{"formula": "transition state in the aqueous oxidation of the Si-Ge bond of Si(GeH3)3-GeH3 (a cluster model of SiGe) by H2O2 with HCl", "case": "3 further explicit waters, etchant at 1 mol/L, its parts already together, one-step oxidation; at this point: Si-O forms, Ge-O forms, Si-Ge breaks, O-O breaks and 2 H transfers", "xc": "B3LYP-D4/C-PCM", "internuclear distance of the scissile Si–Ge bond to the leaving group [Å]": 2.514, "modulus of the imaginary frequency ω_i [cm^-1]": 578, "Si···O distance for the bond being formed [Å]": 2.354, "angle between the incoming and leaving groups at the reaction center [degrees]": 63}